Relaxed structures from a DFT study of Mg on Si's site at the Si core of the 30° Shockley partial in SiC (F-43m)

They can include metastable forms and reference structures, such as a clean host or a free molecule. Learned potentials proposed many of the starting structures, and made any amorphous part.

The defect in the perfect supercell (C288MgSi287, charge -2), relaxed in r2SCAN:
576
Lattice="16.0065 -15.0911 0 16.0065 15.0911 0 0 0 12.3218" pbc="T T T"
C 16.006 -13.204 0.001
Si 17.783 -12.577 0.001
C 12.448 -10.685 0.001
C 17.781 -10.691 0.001
Si 14.226 -10.06 0
Si 19.561 -10.061 0
C 8.891 -8.171 0.001
C 14.225 -8.173 0.001
C 19.554 -8.178 0.002
Si 10.67 -7.544 0.001
Si 16.005 -7.546 0.001
C 10.67 -5.657 0.001
C 16.001 -5.66 0.001
C 21.306 -5.659 0.02
Si 7.114 -5.028 0
Si 12.449 -5.03 0.001
Si 17.783 -5.032 0.002
C 7.115 -3.142 0
C 12.449 -3.144 0.001
C 17.783 -3.145 0.001
C 23.119 -3.143 0.002
C 28.456 -3.144 0
Si 3.555 -2.515 0.001
Si 8.893 -2.513 0
Si 14.229 -2.516 0
Si 19.568 -2.519 0
C 3.557 -0.629 0.001
C 8.893 -0.629 0.001
C 14.229 -0.631 0
C 19.563 -0.629 0.001
C 24.886 -0.595 0.02
C 30.237 -0.627 0.001
Si 5.335 0.002 0.001
Si 10.672 0.003 0.001
Si 16.009 -0.001 0
Si 21.347 -0.003 0
C 5.335 1.885 0.001
C 10.672 1.885 0.001
C 16.008 1.885 0.001
C 21.342 1.889 0.001
C 26.677 1.897 0.002
Si 7.115 2.519 0.001
Si 12.451 2.517 0
Si 17.786 2.515 0.001
Si 23.121 2.518 0.002
Si 28.454 2.517 0
C 7.113 4.398 0.001
C 12.452 4.396 0.001
C 17.786 4.401 0.001
C 23.119 4.408 0.001
Si 8.895 5.044 -0.001
Si 14.226 5.034 0.001
Si 19.563 5.031 0.001
Si 24.898 5.033 0.001
C 8.893 6.917 0
C 14.231 6.915 0.002
C 19.565 6.918 0.001
Si 16.003 7.547 0.001
Si 21.341 7.548 0.001
Si 10.684 7.564 0.02
C 16.013 9.432 0.001
C 21.344 9.434 0
Si 12.437 10.043 0.02
Si 17.783 10.06 0
C 17.787 11.948 0.001
Si 14.216 12.57 -0.001
Si 16.003 15.089 0.001
C 10.762 9.367 0.151
Si 15.114 -12.578 1.54
C 15.115 -10.689 1.541
C 20.452 -10.69 1.541
Si 11.558 -10.06 1.541
Si 16.894 -10.061 1.541
C 11.558 -8.172 1.541
C 16.89 -8.175 1.542
C 22.229 -8.174 1.54
Si 8.002 -7.543 1.541
Si 13.337 -7.545 1.541
Si 18.671 -7.545 1.541
C 8.004 -5.657 1.54
C 13.336 -5.659 1.541
C 18.658 -5.659 1.548
C 24.009 -5.658 1.54
Si 9.781 -5.029 1.54
Si 15.116 -5.031 1.541
Si 20.441 -5.032 1.545
Si 25.813 -5.048 1.535
C 4.448 -3.143 1.541
C 9.782 -3.143 1.541
C 15.116 -3.145 1.541
C 20.448 -3.143 1.544
C 25.787 -3.143 1.54
Si 6.224 -2.513 1.541
Si 11.561 -2.514 1.541
Si 16.898 -2.517 1.541
Si 22.238 -2.52 1.534
Si 27.56 -2.524 1.533
C 0.891 -0.628 1.541
C 6.225 -0.628 1.541
C 11.561 -0.63 1.541
C 16.896 -0.63 1.541
C 22.228 -0.625 1.544
C 27.565 -0.627 1.54
Si 2.666 0.001 1.541
Si 8.004 0.003 1.541
Si 13.34 -0.001 1.54
Si 18.677 -0.002 1.54
Si 24.007 0.011 1.545
Si 29.34 -0.004 1.538
C 2.668 1.887 1.541
C 8.004 1.885 1.541
C 13.341 1.882 1.54
C 18.675 1.886 1.541
C 24.004 1.902 1.548
C 29.344 1.888 1.541
Si 4.446 2.518 1.54
Si 9.783 2.519 1.541
Si 15.118 2.515 1.54
Si 20.454 2.515 1.541
Si 25.785 2.518 1.541
C 9.783 4.397 1.541
C 15.12 4.399 1.541
C 20.453 4.403 1.541
C 25.786 4.407 1.542
Si 6.227 5.036 1.538
Si 11.567 5.023 1.549
Si 16.895 5.031 1.541
Si 22.23 5.033 1.541
C 16.899 6.916 1.541
C 22.231 6.921 1.541
Si 13.338 7.546 1.546
Si 18.674 7.547 1.541
Si 8.01 7.554 1.533
C 18.679 9.433 1.54
Si 15.126 10.058 1.549
Si 20.453 10.062 1.54
C 15.122 11.948 1.541
Si 16.893 12.575 1.541
C 11.573 6.884 1.557
C 13.374 9.431 1.557
C 16.006 -13.205 3.081
Si 17.784 -12.576 3.081
C 12.447 -10.689 3.081
C 17.784 -10.689 3.081
Si 14.225 -10.062 3.081
Si 19.564 -10.058 3.08
C 8.891 -8.171 3.081
C 14.224 -8.174 3.081
C 19.561 -8.174 3.081
Si 10.669 -7.544 3.081
Si 16.004 -7.546 3.081
Si 21.345 -7.542 3.079
C 10.669 -5.658 3.081
C 15.999 -5.66 3.083
C 21.337 -5.658 3.083
Si 7.114 -5.028 3.081
Si 12.447 -5.03 3.081
Si 17.78 -5.031 3.084
Si 23.127 -5.033 3.074
C 7.115 -3.142 3.081
C 12.449 -3.144 3.081
C 17.782 -3.144 3.082
C 23.119 -3.143 3.081
C 28.457 -3.146 3.081
Si 3.557 -2.514 3.081
Si 8.893 -2.513 3.081
Si 14.229 -2.516 3.081
Si 19.566 -2.516 3.081
Si 24.903 -2.521 3.074
C 3.558 -0.627 3.081
C 8.893 -0.629 3.081
C 14.229 -0.632 3.08
C 19.561 -0.627 3.082
C 24.895 -0.625 3.083
C 30.234 -0.629 3.081
Si 5.336 0.003 3.081
Si 10.672 0.001 3.081
Si 16.008 -0.001 3.081
Si 21.343 -0.002 3.081
Si 26.675 -0.005 3.079
C 5.336 1.887 3.081
C 10.673 1.883 3.081
C 16.008 1.884 3.08
C 21.34 1.889 3.083
C 26.675 1.889 3.081
Si 7.116 2.52 3.081
Si 12.454 2.51 3.084
Si 17.786 2.515 3.081
Si 23.118 2.521 3.084
Si 28.453 2.513 3.08
C 7.115 4.402 3.081
C 12.457 4.386 3.087
C 17.787 4.401 3.081
C 23.117 4.409 3.083
Si 8.897 5.037 3.08
Si 14.23 5.028 3.083
Si 19.563 5.031 3.081
Si 24.897 5.032 3.082
C 8.895 6.917 3.081
C 14.237 6.911 3.084
C 19.566 6.918 3.08
Si 10.679 7.548 3.081
Si 16.009 7.545 3.083
Si 21.341 7.548 3.081
C 10.671 9.432 3.105
C 16.024 9.431 3.087
C 21.345 9.435 3.08
Si 12.45 10.053 3.081
Si 17.791 10.06 3.084
C 17.789 11.948 3.081
Si 14.223 12.57 3.08
Si 16.003 15.089 3.081
Si 15.114 -12.578 4.621
C 15.115 -10.69 4.621
C 20.452 -10.689 4.621
Si 11.558 -10.062 4.621
Si 16.895 -10.061 4.621
C 11.557 -8.173 4.621
C 16.893 -8.174 4.621
C 22.231 -8.173 4.621
Si 8.002 -7.543 4.621
Si 13.336 -7.546 4.621
Si 18.675 -7.544 4.621
C 8.003 -5.656 4.621
C 13.334 -5.659 4.621
C 18.669 -5.658 4.622
C 24.007 -5.657 4.622
Si 9.781 -5.029 4.621
Si 15.113 -5.031 4.621
Si 20.455 -5.031 4.622
Si 25.794 -5.034 4.622
C 4.449 -3.142 4.621
C 9.782 -3.143 4.621
C 15.115 -3.145 4.621
C 20.451 -3.143 4.622
C 25.785 -3.142 4.622
Si 6.225 -2.512 4.621
Si 11.56 -2.515 4.621
Si 16.896 -2.516 4.622
Si 22.236 -2.519 4.622
Si 27.564 -2.523 4.622
C 0.89 -0.629 4.621
C 6.226 -0.627 4.621
C 11.561 -0.631 4.621
C 16.894 -0.629 4.622
C 22.229 -0.627 4.622
C 27.565 -0.629 4.621
Si 2.666 0.001 4.621
Si 8.004 0.003 4.621
Si 13.341 -0.004 4.622
Si 18.675 0 4.622
Si 24.011 -0.002 4.622
Si 29.341 -0.005 4.621
C 2.668 1.887 4.621
C 8.004 1.887 4.621
C 13.343 1.876 4.622
C 18.673 1.887 4.622
C 24.006 1.891 4.622
C 29.344 1.886 4.621
Si 4.447 2.518 4.621
Si 9.784 2.519 4.621
Si 15.12 2.513 4.622
Si 20.452 2.516 4.622
Si 25.786 2.514 4.621
C 9.785 4.4 4.622
C 15.123 4.396 4.622
C 20.452 4.404 4.622
C 25.786 4.404 4.621
Si 6.228 5.036 4.621
Si 11.566 5.029 4.622
Si 16.898 5.03 4.622
Si 22.229 5.035 4.622
C 11.567 6.909 4.622
C 16.903 6.914 4.622
C 22.23 6.922 4.621
Si 13.342 7.544 4.622
Si 18.677 7.546 4.622
Si 8.009 7.551 4.622
C 13.349 9.428 4.622
C 18.686 9.433 4.622
Si 15.121 10.057 4.622
Si 20.456 10.063 4.621
C 15.12 11.946 4.622
Si 16.894 12.574 4.621
C 10.671 9.432 6.139
C 16.006 -13.205 6.161
Si 17.784 -12.576 6.162
C 12.447 -10.689 6.161
C 17.784 -10.689 6.161
Si 14.225 -10.062 6.161
Si 19.564 -10.058 6.162
C 8.891 -8.171 6.161
C 14.224 -8.174 6.161
C 19.561 -8.174 6.161
Si 10.669 -7.544 6.161
Si 16.004 -7.546 6.161
Si 21.345 -7.542 6.164
C 10.669 -5.658 6.161
C 15.999 -5.66 6.159
C 21.337 -5.658 6.161
Si 7.114 -5.028 6.162
Si 12.447 -5.03 6.162
Si 17.78 -5.031 6.159
Si 23.127 -5.033 6.17
C 7.115 -3.142 6.161
C 12.448 -3.145 6.162
C 17.782 -3.144 6.161
C 23.119 -3.143 6.162
C 28.457 -3.146 6.162
Si 3.557 -2.514 6.161
Si 8.893 -2.513 6.161
Si 14.229 -2.516 6.162
Si 19.566 -2.516 6.162
Si 24.903 -2.521 6.17
C 3.558 -0.627 6.161
C 8.893 -0.629 6.161
C 14.229 -0.632 6.163
C 19.561 -0.627 6.161
C 24.895 -0.625 6.161
C 30.234 -0.629 6.162
Si 5.335 0.003 6.161
Si 10.672 0.001 6.161
Si 16.008 -0.001 6.162
Si 21.343 -0.002 6.162
Si 26.675 -0.005 6.164
C 5.336 1.887 6.161
C 10.673 1.883 6.161
C 16.008 1.884 6.163
C 21.34 1.889 6.161
C 26.675 1.889 6.161
Si 7.116 2.52 6.162
Si 12.454 2.51 6.16
Si 17.786 2.515 6.163
Si 23.118 2.521 6.159
Si 28.453 2.513 6.162
C 7.115 4.402 6.162
C 12.457 4.386 6.157
C 17.787 4.401 6.163
C 23.117 4.409 6.16
Si 8.897 5.037 6.163
Si 14.23 5.028 6.161
Si 19.563 5.031 6.162
Si 24.897 5.032 6.161
C 8.895 6.917 6.162
C 14.237 6.911 6.159
C 19.566 6.918 6.163
Si 10.679 7.547 6.163
Si 16.009 7.545 6.161
Si 21.341 7.548 6.162
C 16.024 9.431 6.157
C 21.345 9.435 6.162
Si 12.45 10.053 6.163
Si 17.791 10.06 6.16
C 17.789 11.948 6.161
Si 14.223 12.57 6.163
Si 16.003 15.089 6.162
Si 15.114 -12.578 7.702
C 15.115 -10.689 7.701
C 20.452 -10.69 7.702
Si 11.558 -10.06 7.702
Si 16.894 -10.061 7.702
C 11.558 -8.172 7.701
C 16.89 -8.175 7.701
C 22.229 -8.174 7.703
Si 8.002 -7.543 7.702
Si 13.337 -7.545 7.701
Si 18.671 -7.545 7.702
C 8.004 -5.657 7.702
C 13.336 -5.659 7.701
C 18.658 -5.659 7.695
C 24.009 -5.658 7.704
Si 9.781 -5.029 7.702
Si 15.116 -5.031 7.701
Si 20.441 -5.032 7.698
Si 25.813 -5.048 7.709
C 4.448 -3.142 7.702
C 9.782 -3.143 7.702
C 15.116 -3.145 7.702
C 20.449 -3.143 7.699
C 25.787 -3.143 7.704
Si 6.224 -2.513 7.702
Si 11.561 -2.514 7.702
Si 16.898 -2.517 7.702
Si 22.239 -2.52 7.709
Si 27.56 -2.524 7.71
C 0.891 -0.628 7.701
C 6.225 -0.628 7.701
C 11.561 -0.63 7.702
C 16.896 -0.63 7.702
C 22.228 -0.625 7.699
C 27.565 -0.627 7.703
Si 2.666 0.001 7.702
Si 8.004 0.003 7.702
Si 13.34 -0.001 7.702
Si 18.677 -0.002 7.703
Si 24.007 0.011 7.698
Si 29.34 -0.004 7.704
C 2.668 1.887 7.701
C 8.004 1.885 7.701
C 13.341 1.882 7.703
C 18.675 1.886 7.702
C 24.004 1.902 7.695
C 29.344 1.888 7.702
Si 4.446 2.518 7.702
Si 9.783 2.519 7.702
Si 15.118 2.515 7.703
Si 20.454 2.515 7.702
Si 25.785 2.517 7.701
C 9.783 4.397 7.702
C 15.12 4.399 7.703
C 20.453 4.403 7.702
C 25.786 4.407 7.701
Si 6.227 5.036 7.704
Si 11.567 5.023 7.695
Si 16.895 5.031 7.703
Si 22.23 5.033 7.702
C 11.573 6.884 7.687
C 16.899 6.916 7.703
C 22.231 6.921 7.702
Si 13.338 7.546 7.698
Si 18.674 7.547 7.702
Si 8.01 7.554 7.71
C 13.374 9.431 7.687
C 18.679 9.433 7.702
Si 15.126 10.058 7.695
Si 20.453 10.062 7.702
C 15.122 11.948 7.702
Si 16.893 12.575 7.702
C 10.762 9.367 9.093
C 16.006 -13.204 9.242
Si 17.783 -12.577 9.242
C 12.448 -10.685 9.241
C 17.781 -10.691 9.241
Si 14.226 -10.06 9.242
Si 19.561 -10.061 9.243
C 8.891 -8.171 9.242
C 14.225 -8.173 9.241
C 19.554 -8.178 9.241
Si 10.67 -7.544 9.242
Si 16.005 -7.546 9.242
Si 21.339 -7.543 9.246
C 10.67 -5.657 9.242
C 16.001 -5.66 9.241
C 21.306 -5.659 9.223
Si 7.114 -5.028 9.242
Si 12.449 -5.03 9.242
Si 17.783 -5.032 9.241
C 7.115 -3.142 9.242
C 12.449 -3.144 9.242
C 17.783 -3.145 9.242
C 23.119 -3.143 9.242
C 28.456 -3.144 9.243
Si 3.555 -2.515 9.242
Si 8.892 -2.513 9.242
Si 14.229 -2.516 9.242
Si 19.568 -2.519 9.243
C 3.557 -0.629 9.242
C 8.893 -0.629 9.242
C 14.229 -0.631 9.242
C 19.563 -0.629 9.242
C 24.886 -0.595 9.223
C 30.237 -0.627 9.242
Si 5.335 0.002 9.242
Si 10.672 0.003 9.242
Si 16.009 -0.001 9.243
Si 21.347 -0.003 9.243
Si 26.674 0.003 9.246
C 5.335 1.885 9.242
C 10.672 1.885 9.242
C 16.008 1.885 9.243
C 21.342 1.889 9.242
C 26.677 1.897 9.241
Si 7.115 2.519 9.242
Si 12.451 2.517 9.243
Si 17.786 2.515 9.243
Si 23.121 2.518 9.241
Si 28.455 2.517 9.243
C 7.113 4.398 9.242
C 12.452 4.396 9.243
C 17.786 4.401 9.243
C 23.119 4.408 9.242
Si 8.895 5.044 9.244
Si 14.226 5.034 9.242
Si 19.563 5.031 9.243
Si 24.898 5.033 9.242
C 8.893 6.917 9.243
C 14.231 6.915 9.242
C 19.565 6.918 9.243
Si 16.003 7.547 9.242
Si 21.341 7.548 9.242
Si 10.684 7.563 9.224
C 16.013 9.432 9.242
C 21.344 9.434 9.242
Si 12.437 10.043 9.224
Si 17.783 10.06 9.243
C 17.787 11.948 9.242
Si 14.216 12.57 9.244
Si 16.003 15.089 9.242
Si 23.109 -5.047 9.263
Si 24.91 -2.498 9.263
Si 15.118 -12.572 10.782
C 15.117 -10.685 10.782
C 20.443 -10.702 10.782
Si 11.559 -10.059 10.782
Si 16.895 -10.059 10.782
C 11.559 -8.171 10.782
C 16.891 -8.174 10.782
C 22.208 -8.206 10.782
Si 8.002 -7.543 10.782
Si 13.337 -7.545 10.782
Si 18.672 -7.545 10.782
Si 23.987 -7.527 10.783
C 8.003 -5.657 10.782
C 13.336 -5.658 10.782
C 18.664 -5.66 10.782
C 23.826 -5.723 10.783
Si 9.781 -5.029 10.782
Si 15.116 -5.031 10.782
Si 20.451 -5.036 10.783
Mg 25.786 -5.029 10.783
C 4.447 -3.143 10.782
C 9.782 -3.143 10.782
C 15.117 -3.145 10.782
C 20.451 -3.145 10.783
C 25.787 -2.949 10.783
Si 6.224 -2.513 10.782
Si 11.561 -2.514 10.782
Si 16.898 -2.517 10.782
Si 22.242 -2.522 10.783
Si 27.541 -2.5 10.783
C 0.889 -0.63 10.782
C 6.225 -0.628 10.782
C 11.561 -0.63 10.782
C 16.896 -0.63 10.783
C 22.231 -0.626 10.783
C 27.588 -0.596 10.783
Si 2.664 -0.002 10.782
Si 8.004 0.003 10.782
Si 13.34 0 10.782
Si 18.678 -0.002 10.783
Si 24.014 0.004 10.783
Si 29.347 0.01 10.782
C 2.664 1.882 10.782
C 8.004 1.886 10.782
C 13.341 1.883 10.783
C 18.675 1.886 10.783
C 24.007 1.898 10.783
C 29.352 1.9 10.782
Si 4.442 2.512 10.782
Si 9.783 2.522 10.782
Si 15.118 2.516 10.783
Si 20.455 2.514 10.783
Si 25.787 2.518 10.782
C 9.783 4.401 10.783
C 15.119 4.4 10.783
C 20.453 4.403 10.783
C 25.787 4.408 10.782
Si 6.216 5.025 10.782
Si 11.56 5.042 10.783
Si 16.894 5.032 10.783
Si 22.231 5.033 10.782
C 11.562 6.914 10.783
C 16.898 6.917 10.783
C 22.231 6.92 10.782
Si 18.672 7.546 10.783
Si 13.329 7.552 10.783
C 13.341 9.431 10.783
C 18.678 9.433 10.782
Si 15.106 10.058 10.783
Si 20.452 10.062 10.782
C 15.118 11.947 10.783
Si 16.889 12.573 10.782
Si 21.338 -7.543 12.319
Si 23.109 -5.047 12.303
Si 24.91 -2.499 12.303
Si 26.674 0.003 12.319
